First-principles data

Within r2SCAN on HSE06 geometries, the O–B complex (O_C–B_C) in 4H-SiC (space group P63mc, No. 186) (4H polytype, charge 0, spin 1/2, on the hexagonal site of C and the quasi-cubic site of C, about Cs symmetry, nucleus: B with 4 Si at 1.89 to 1.96 Å, part of the defect, 3.16 Å from the atom with the most spin) is found to have a quadrupole coupling eQVzz/h of ¹¹B of 0.47 MHz and a net spin on the atom (in its Voronoi cell) of 0.004 electrons.
Within r2SCAN, an O atom (bonded to 2 In and 1 Ga; 2.54 Å from the defect) at interstitial H (charge -1; as H on metal; nearest metals In at 1.8 Å, In at 2.1 Å, Ga at 3.3 Å, Zn at 3.4 Å and In at 3.6 Å) in In-Ga-Zn oxide (amorphous, 2:2:1 metal atomic ratio) (remark: such values missed their lab check; a learned potential made the glass; usually not the lowest form at this charge) is found to have a quadrupole coupling C_Q of ¹⁷O of 5.29 MHz and a field-gradient asymmetry η of 0.10.
the reaction Al(C2H5)3Cl* + Ti(N(CH3)2)2Cl* → Ti(N(CH3)2)2(C2H5)Cl* + Al(C2H5)2Cl* on Al-terminated Al3Ti(110) was studied in rev-vdW-DF2 (remark: this method puts whole depositions too far uphill), where its reaction energy (each species adsorbed separately) equals -0.12 eV.
Within LC-ωPBE-D3(BJ)/SMD//B3LYP-D4, the Ge-Si bond-breaking step in wet etching of SiGe (modeled by the Ge(GeH3)2(OH)-SiH3 cluster) by liquid water (direct mechanism in pure water, no adduct, 3 extra explicit H2O, alternative to the lowest-energy path found) (remark: this method missed its lab check; rough, as a constrained structure stands in for a saddle; ωB97M-V's barriers for Ge and SiGe are far above those from measured etch rates) is found to have a Gibbs energy barrier at 25 °C (largest rise from the reactants or any minimum reached first) of 177.9 kJ/mol.